[r2SCAN with HSE06 band edges] ζ-Nb2O5, nickel at an interstitial site (remark: a lower state may be missing; a charge may not be stable): E_ZPL (electron capture, initial charge +3) = 2.54 eV, reorganisation energy λ for electron capture by a centre of charge +3 = 0.94 eV, average phonon energy for electron capture in charge state +3 = 72 meV, lower bound to the Huang-Rhys S factor for electron capture at a centre in charge state +3 = 13.0, classical energy barrier to non-radiative electron capture by the defect in charge state +3 = 0.69 eV, PL FWHM (300 K, electron capture, initial charge +3) = 0.65 eV
[DD-RSH-CAM] alpha-quartz GeO2, nickel at an interstitial site (remark: a lower state may be missing; this method missed its lab check on levels): E_ZPL (hole capture, initial charge +1) = 5.98 eV, reorganization energy for hole capture by the q = +1 defect = 1.37 eV, mean phonon energy ħω for hole capture at q = +1 = 62 meV, HR factor S, lower limit (h⁺ capture, charge state +1) = 22.0, classical NMP hole-capture barrier (initial charge state +1) = 3.87 eV, emission peak energy for radiative hole capture in charge state +1 = 4.60 eV